First-principles data

Within MACE-MPA-0 (machine-learned potential), the (010) BaScGa₈ surface [C2/m] (film thickness 9.2 Å) is found to have a surface energy γ of 0.5 J/m².
the (110) zincblende InP surface (film thickness 8.3 Å) was studied in revPBE (remark: doubtful: it includes the strain energy of another functional's geometry), where its surface energy γ equals 0.5 J/m². In the lab, the (110) surface of InP (F-43m) shows a surface energy of 0.86 J/m² ((110) face, fracture surface energy).